ScHfN (space group #187)
functional: DFT (r2SCAN)
density of states N(E) averaged over approximately E_F ± 0.2 eV: 0.342 states/eV per atom
isotropically averaged Drude plasma energy: 2.444 eV
free-carrier plasma energy in the ab plane: 2.595 eV
intraband plasma energy for polarisation parallel to the c axis: 2.110 eV
ρ × λ (directional average): 29.87 10⁻¹⁶ Ω m²
in-plane ρ_0 × λ (⊥ c): 28.82 10⁻¹⁶ Ω m²

Au2HgSnSeTe3 (space group #8)
functional: AM05
density of states N(E) averaged over approximately E_F ± 0.2 eV: 0.150 states/eV per atom

AgGeP (space group #160), at the lattice parameters of NaGeP
functional: r2SCAN+rVV10
density of states N(E) averaged over approximately E_F ± 0.2 eV: 0.245 states/eV per atom
mean Fermi velocity ⟨v_F⟩: 4.765 10⁵ m/s

SrAgGa2Sn (space group #44)
functional: HISS
density of states N(E) averaged over approximately E_F ± 0.2 eV: 0.286 states/eV per atom